the hexagonal HfCu2(11-20) surface (P6/mmm) (6.3 Å film) was studied in HSE03, where its electronic density of states near the Fermi level (within about 0.2 eV) equals 0.830 states/eV per atom.

Within DFT (PBEsol), a 2D slab of ZrTi3Te8 is found to have a WF of 5.0 eV.

Within DFT (PBEsol), Al_{Mg} (14-fold site) in tetragonal BaMg6Sn2 (P4/mmm) (1 in 24) (remark: doubtful) is found to have an energy of substitution of 0.2 eV.

Within r2SCAN-L, Na substituting for Al (6-fold site) in Pt2Al3 (P-3m1) (1 in 18) is found to have an electronic density of states near the Fermi level (within about 0.4 eV) of 0.215 states/eV per atom.

Neutral N_{i} in orthorhombic Ta3MoS6Se2 (Imm2) (24-atom cell) was studied in rVV10, where its electronic density of states near the Fermi level (within about 0.4 eV) equals 0.385 states/eV per atom.

Co8InGaAl6 (Fmmm) was studied in BEEF-vdW, where its electronic density of states near the Fermi level (within about 0.4 eV) equals 0.554 states/eV per atom.

Within HISS, rhombohedral nickel trifluoride (R-3) (remark: doubtful: the result may owe much to the strain of another method's geometry) is found to have a calculated energy band gap of 1.3 eV.

Within OFR2, neutral V_{In} (site 1 of 8) in trigonal In8P4As3Sb (P3m1) (48-atom cell, from the pure elements) (remark: doubtful: it includes the strain energy of another functional's geometry) is found to have an energy of formation of 4.1 eV.

Within r2SCAN meta-GGA, Mn_{Fe} in tetragonal KLaFe2O6 (P4/mmm) (1 in 8) is found to have an energy of substitution of -1.6 eV.

The (010) surface of Ni3AgSn2Sb (Cm) (4.1 Å film) was studied in DFT (PBEsol), where its surface energy per unit area equals 1.1 J/m².

Within DFT-LDA, neutral Ga_{In} in orthorhombic InGa2As3 (Pmm2) (24-atom cell, from the pure elements) (remark: doubtful: it includes the strain energy of another functional's geometry) is found to have an energy of formation of -0.1 eV.

the tetragonal MoNi8(100) surface (I4/mmm) (14.9 Å film) was studied in HSE06 hybrid DFT (remark: doubtful: the cells may be in different spin or electronic states, so their differences needn't come from the stated change), where its WF equals 4.8 eV.

Within mBEEF, the (101) surface of Ti3RhPt2 (P4/mmm) (10.9 Å film) is found to have an electronic density of states near the Fermi level (within about 0.2 eV) of 0.994 states/eV per atom.

Within mTASK, neutral W_{Se} (site 3 of 7) in triclinic W2Re2SSe7 (P1) (24-atom cell) (remark: doubtful: the cells may differ in a second way, such as a distortion that only some of them made, so their differences needn't come from the stated change) is found to have an electronic density of states near the Fermi level (within about 0.4 eV) of 0.313 states/eV per atom.

Within DFT-LDA, La substituting for Y in Mg3Y3PdGa2 (P31m) (1 in 9) is found to have an electronic density of states near the Fermi level (within about 0.4 eV) of 0.755 states/eV per atom.

Bi_{Te} in tetragonal MnZn3Te4 (P-42m) (1 in 16) was studied in r2SCAN meta-GGA, where its calculated largest energy gap near the Fermi level equals 0.777 eV and its calculated energy of the lowest unoccupied state relative to the highest occupied state equals 0.000 eV.